First-principles data

Q: What does PET-OMat-S (machine-learned potential) give for Li8Hg (I4/mmm)?
A: The lowest optical phonon at the zone centre (negative if imaginary) is 106.6 cm⁻¹.

Q: What does DFT-r2SCAN give for Mg5Zr4 (I4/mmm) (+2% biaxial strain in the (110) plane, other dimensions held)?
A: The mean distance to the nearest neighbour is 3.124 Å, the shortest distance from Zr to its first shell of neighbours is 3.104 Å and the longest distance from Zr to its first shell of neighbours is 3.375 Å.

Task: estimate the PET-OMat-S (machine-learned potential) result for monoclinic C$_4$H$_{14}$I$_2$CoN$_2$O$_6$ (P2$_1$/c) (remark: without LO-TO splitting).
Answer: highest zone-center phonon frequency 3534 cm⁻¹

Q: What does MACE-MPA-0 (machine-learned potential) give for tetragonal AgGa$_2$PSe$_2$ (I$\bar{4}$m2) (-0.5% equibiaxial strain in (001))?
A: The energy relative to the unstrained cell is 0.257 meV/atom and the mean in-plane stress, positive in tension is -0.343 GPa.

Task: estimate the HISS+SOC result for orthorhombic LaIrCu intermetallic (Imma).
Answer: volume 18 Å³ per atom

Task: estimate the DFT-r2SCAN result for monoclinic Ca$_2$CoNi$_3$ intermetallic (C2/m) (constrained to the Ca$_2$CoPt$_3$ lattice).
Answer: net magnetic moment 0.0 μB per atom

Q: What does DFT-HSE06 give for Sr2VNbO6 (C2/m) (no spin)?
A: The density of states within about 0.4 eV of the Fermi level is 0.301 states/eV per atom.

Task: estimate the rMS-RPBEl result for monoclinic vanadium sulfide (V$_2$S$_5$) (P2$_1$/m) (uniaxial [010] strain of +1%).
Answer: density of states within about 0.4 eV of the Fermi level 0.191 states/eV per atom